| Compound | Symmetry | Functional | Result |
|---|---|---|---|
| La2AuAl7 | P-4m2 | r²SCAN | interband imaginary permittivity ε″ at 3 eV 18; interband imaginary permittivity ε″ at 5 eV 7.2 |
| Ca$_{3}$Mg$_{9}$Zn$_{2}$ | No. 71 | r²SCAN | interband imaginary permittivity ε″ at 3 eV 4.9; interband imaginary permittivity ε″ at 5 eV 2.1 |
| Hf2Pd3CuAl2 | P3m1 | r²SCAN | interband imaginary permittivity ε″ at 3 eV 15; interband imaginary permittivity ε″ at 5 eV 7.3 |
| Yb$_{2}$PdGe$_{6}$ | No. 64 | r²SCAN | interband imaginary permittivity ε″ at 0.5 eV 52; interband imaginary permittivity ε″ at 0.75 eV 37; interband imaginary permittivity ε″ at 1 eV 27; interband imaginary permittivity ε″ at 1.25 eV 23; interband imaginary permittivity ε″ at 1.5 eV 21; interband imaginary permittivity ε″ at 2 eV 22 |
| quaternary Heusler MnCoNiSn | - | r²SCAN | interband imaginary permittivity ε″ at 3 eV 14; interband imaginary permittivity ε″ at 5 eV 7.2 |
| Sc$_{11}$Ag$_{4}$Al$_{9}$ | No. 65 | r²SCAN | interband imaginary permittivity ε″ at 3 eV 11; interband imaginary permittivity ε″ at 5 eV 7.7 |
| Ti$_{2}$MnIr$_{2}$CuAl$_{2}$ | No. 115 | r²SCAN | interband imaginary permittivity ε″ at 0.5 eV 34; interband imaginary permittivity ε″ at 0.75 eV 30; interband imaginary permittivity ε″ at 1 eV 15; interband imaginary permittivity ε″ at 1.25 eV 16; interband imaginary permittivity ε″ at 1.5 eV 17; interband imaginary permittivity ε″ at 2 eV 21 |
| LaNi | Pnma | r²SCAN | interband imaginary permittivity ε″ at 0.5 eV 70; interband imaginary permittivity ε″ at 0.75 eV 42; interband imaginary permittivity ε″ at 1 eV 32; interband imaginary permittivity ε″ at 1.25 eV 31; interband imaginary permittivity ε″ at 1.5 eV 31; interband imaginary permittivity ε″ at 2 eV 25 |
| Co$_{3}$Ge$_{2}$ | No. 187 | r²SCAN | interband imaginary permittivity ε″ at 3 eV 13; interband imaginary permittivity ε″ at 5 eV 13 |
| PdZn$_{2}$Al$_{6}$ | No. 71 | r²SCAN | interband imaginary permittivity ε″ at 3 eV 25; interband imaginary permittivity ε″ at 5 eV 4.8 |
| Ba$_{2}$Rh$_{3}$PdSn$_{4}$ | No. 115 | r²SCAN | interband imaginary permittivity ε″ at 3 eV 6.9; interband imaginary permittivity ε″ at 5 eV 6.3 |
| Rh$_{2}$AuGa$_{2}$ | No. 127 | r²SCAN | interband imaginary permittivity ε″ at 0.5 eV 58; interband imaginary permittivity ε″ at 0.75 eV 45; interband imaginary permittivity ε″ at 1 eV 25; interband imaginary permittivity ε″ at 1.25 eV 22; interband imaginary permittivity ε″ at 1.5 eV 20; interband imaginary permittivity ε″ at 2 eV 12 |
| Ti$_{2}$Ta$_{2}$Ir | No. 139 | r²SCAN | interband imaginary permittivity ε″ at 0.5 eV 63; interband imaginary permittivity ε″ at 0.75 eV 54; interband imaginary permittivity ε″ at 1 eV 54; interband imaginary permittivity ε″ at 1.25 eV 43; interband imaginary permittivity ε″ at 1.5 eV 37; interband imaginary permittivity ε″ at 2 eV 20 |
| Fe$_{2}$Al | No. 141 | r²SCAN | interband imaginary permittivity ε″ at 3 eV 12; interband imaginary permittivity ε″ at 5 eV 7.1 |
| CaIrZnIn | No. 36 | r²SCAN | interband imaginary permittivity ε″ at 3 eV 11; interband imaginary permittivity ε″ at 5 eV 4.7 |
| Ag$_{3}$Sc$_{3}$AlSe$_{8}$ | No. 166 | r²SCAN | interband imaginary permittivity ε″ at 0.5 eV 8.5; interband imaginary permittivity ε″ at 0.75 eV 2.7; interband imaginary permittivity ε″ at 1 eV 1.4; interband imaginary permittivity ε″ at 1.25 eV 0.87; interband imaginary permittivity ε″ at 1.5 eV 0.54; interband imaginary permittivity ε″ at 2 eV 1.5 |
| MgIrP | No. 62 | r²SCAN | interband imaginary permittivity ε″ at 0.5 eV 25; interband imaginary permittivity ε″ at 0.75 eV 15; interband imaginary permittivity ε″ at 1 eV 16; interband imaginary permittivity ε″ at 1.25 eV 19; interband imaginary permittivity ε″ at 1.5 eV 20; interband imaginary permittivity ε″ at 2 eV 14 |
| ZrAsP | Pnma | r²SCAN | interband imaginary permittivity ε″ at 3 eV 24; interband imaginary permittivity ε″ at 5 eV 15 |
| PdAgAu | No. 5 | r²SCAN | interband imaginary permittivity ε″ at 3 eV 9.8; interband imaginary permittivity ε″ at 5 eV 4.7 |
| SrRh$_{2}$Zn$_{9}$ | No. 141 | r²SCAN | interband imaginary permittivity ε″ at 0.5 eV 130; interband imaginary permittivity ε″ at 0.75 eV 76; interband imaginary permittivity ε″ at 1 eV 44; interband imaginary permittivity ε″ at 1.25 eV 29; interband imaginary permittivity ε″ at 1.5 eV 23; interband imaginary permittivity ε″ at 2 eV 16 |
| MgSb3 | Cmcm | r²SCAN+rVV10 | interband imaginary permittivity ε″ at 3 eV 13; interband imaginary permittivity ε″ at 5 eV 7.6 |
| SrZrP$_{2}$ | No. 160 | r²SCAN | interband imaginary permittivity ε″ at 3 eV 6.3; interband imaginary permittivity ε″ at 5 eV 8.5 |
| VNi$_{2}$P$_{2}$ | No. 164 | r²SCAN | interband imaginary permittivity ε″ at 0.5 eV 52; interband imaginary permittivity ε″ at 0.75 eV 32; interband imaginary permittivity ε″ at 1 eV 30; interband imaginary permittivity ε″ at 1.25 eV 27; interband imaginary permittivity ε″ at 1.5 eV 21; interband imaginary permittivity ε″ at 2 eV 18 |
| CuNiTe | F-43m | r²SCAN | interband imaginary permittivity ε″ at 0.5 eV 29; interband imaginary permittivity ε″ at 0.75 eV 9.0; interband imaginary permittivity ε″ at 1 eV 4.1; interband imaginary permittivity ε″ at 1.25 eV 2.8; interband imaginary permittivity ε″ at 1.5 eV 3.8; interband imaginary permittivity ε″ at 2 eV 8.4 |
| Sc$_{2}$Ni$_{3}$Ge | No. 194 | r²SCAN | interband imaginary permittivity ε″ at 0.5 eV 78; interband imaginary permittivity ε″ at 0.75 eV 47; interband imaginary permittivity ε″ at 1 eV 40; interband imaginary permittivity ε″ at 1.25 eV 33; interband imaginary permittivity ε″ at 1.5 eV 27; interband imaginary permittivity ε″ at 2 eV 21 |
| PrCd | No. 221 | r²SCAN | interband imaginary permittivity ε″ at 3 eV 11; interband imaginary permittivity ε″ at 5 eV 5.0 |
| MgAg$_{2}$Zn$_{2}$ | No. 12 | r²SCAN | interband imaginary permittivity ε″ at 3 eV 7.6; interband imaginary permittivity ε″ at 5 eV 2.3 |
| Sc2Co3Al | P63/mmc | r²SCAN | interband imaginary permittivity ε″ at 3 eV 11; interband imaginary permittivity ε″ at 5 eV 7.0 |
| BaPt2GaGe | I4mm | r²SCAN | interband imaginary permittivity ε″ at 0.5 eV 55; interband imaginary permittivity ε″ at 0.75 eV 30; interband imaginary permittivity ε″ at 1 eV 18; interband imaginary permittivity ε″ at 1.25 eV 14; interband imaginary permittivity ε″ at 1.5 eV 15; interband imaginary permittivity ε″ at 2 eV 6.0 |
| B2 PdBe | No. 221 | r²SCAN | interband imaginary permittivity ε″ at 3 eV 9.3; interband imaginary permittivity ε″ at 5 eV 4.5 |
| La2Cu3Ga5 | P-4m2 | r²SCAN | interband imaginary permittivity ε″ at 3 eV 14; interband imaginary permittivity ε″ at 5 eV 7.1 |
| YSc$_{2}$Ni$_{4}$Ge$_{4}$ | No. 71 | r²SCAN | interband imaginary permittivity ε″ at 3 eV 16; interband imaginary permittivity ε″ at 5 eV 9.7 |